DFT results

When Sr2AgGa4Ge3 (C222) is calculated with GGA-PBEsol, the density of states within about 0.4 eV of the Fermi level is 0.308 states/eV per atom.
We ran GGA-PBEsol on the (110) surface of MoNiB2 (P21/m) (11.6 Å film) and found that its density of states within about 0.2 eV of the Fermi level is 0.443 states/eV per atom.
When Ti5Si (R32) is calculated with HSE, the density of states within about 0.4 eV of the Fermi level is 0.535 states/eV per atom.
We ran optB88-vdW on Ba2Au6Tl3In3 (Pm) and found that its formation energy is -0.43 eV per atom.
When ScAlO3 perovskite is calculated with HSE, the calculated smallest direct gap is 6.771 eV.
When cadmium incorporated on the palladium sublattice in TiPdAu6 (C2/m) (1/4 substitution) is calculated with BEEF-vdW, the density of states within about 0.4 eV of the Fermi level is 0.577 states/eV per atom.
We ran HSE on Bi substituting for Ta in HfTaN (P4/nmm) (1 in 8) (remark: doubtful: it includes the strain energy of another functional's geometry) and found that its substitution energy is 3.35 eV.
When a neutral uranium vacancy in alpha-UH2O4 (supercell size: 56 atoms) is calculated with r²SCAN, the mean outward shift of the defect site's first shell of neighbours is -1.224 Å and the largest shift of a host atom is 1.418 Å.
When the Li3AlGa2O6(010) surface (Cm) (13.8 Å thick) is calculated with HSE, the surface energy is 0.76 J/m².
We ran PET-OMat-S (machine-learned potential) on the (110) surface of Ta5Mo (P4/mmm) (6.9 Å film) and found that its surface energy is 2.38 J/m².
When antimony incorporated on the vanadium sublattice (site 3 of 3) in V3SnO8 (P1) (1/9 substitution) is calculated with HISS, the calculated widest gap near the Fermi level is 3.416 eV, the calculated gap between filled and empty levels is 3.416 eV, the net spin moment of the cell is 9 μB and the largest spin moment on one atom is 1.565 μB.
When a (0001) slab of Ba (t ≈ 14 Å, outermost Ba atoms replaced with Eu) is calculated with GGA-PBEsol, the net magnetic moment is 3.67 μB per atom.
When the (110) surface of Sc4CoNi3 (P4/mmm) (8.8 Å film) is calculated with HSE, the density of states within about 0.2 eV of the Fermi level is 0.387 states/eV per atom, the spin polarisation near the Fermi level is 26.03 % and the largest spin moment on one atom is 1.608 μB.
We ran MACE-MPA-0+D3(BJ) (machine-learned potential) on gallium incorporated on the manganese sublattice (next to 4 Co and 4 Mn) in Mn2CoAl (F-43m) (1/16 substitution) and found that its substitution energy is -0.21 eV.
When a neutral manganese vacancy in MnAu5Zn2 (Pbam) (supercell size: 32 atoms) is calculated with GGA-PBEsol, the density of states within about 0.4 eV of the Fermi level is 0.372 states/eV per atom, the spin polarisation near the Fermi level is -12.99 %, the net spin moment of the cell is 11.77 μB and the largest spin moment on one atom is 3.822 μB.
When a (100) film of SrAu4ZnIn (about 7 Å thick, with Ag for the outermost Au) is calculated with HISS, the work function is 3.91 eV.